| Formula | Symmetry | System | Method | Result |
|---|---|---|---|---|
| Ni2S (nickel sulfide) | #63 | on the lattice of Ni2Se | r2SCAN+rVV10 | density of states within about 0.2 eV of the Fermi energy 0.928 states/eV per atom |
| Sn2Ge4SiC | #42 | +0.8% uniaxial strain along [001] | r2SCAN+D3(BJ) | density of states within about 0.2 eV of the Fermi energy 0.029 states/eV per atom |
| W3MoC4 | Pmm2 | - | LDA | density of states within about 0.2 eV of the Fermi energy 0.178 states/eV per atom |
| Mg3ScS4 (magnesium scandium sulfide) | #65 | - | r2SCAN+rVV10 | density of states within about 0.2 eV of the Fermi energy 0.323 states/eV per atom |
| SnCuPTe | #160 | on the lattice of CuSnAsTe | PBEsol | density of states within about 0.2 eV of the Fermi energy 0.271 states/eV per atom; mean carrier speed at the Fermi energy 4.207 10⁵ m/s |
| NbS2 (niobium sulfide) | #166 | - | r2SCAN+D3(BJ) | density of states within about 0.2 eV of the Fermi energy 0.612 states/eV per atom; mean carrier speed at the Fermi energy 4.414 10⁵ m/s |
| Zr2WC2 (zirconium tungsten carbide) | #160 | on the lattice of Ti2WC2 | PBEsol | density of states within about 0.2 eV of the Fermi energy 0.506 states/eV per atom; directionally averaged bare plasma frequency 3.286 eV; ab-plane unscreened plasma frequency 3.478 eV; Drude ħω_p (c-axis component) 2.862 eV; ρ0λ averaged over transport directions 14.55 10⁻¹⁶ Ω m²; resistivity–mean free path product in the basal plane 12.97 10⁻¹⁶ Ω m² |
| Ca6InGaO2 (calcium indium gallium oxide) | #225 | at 4 GPa | r²SCAN | density of states within about 0.2 eV of the Fermi energy 0.673 states/eV per atom |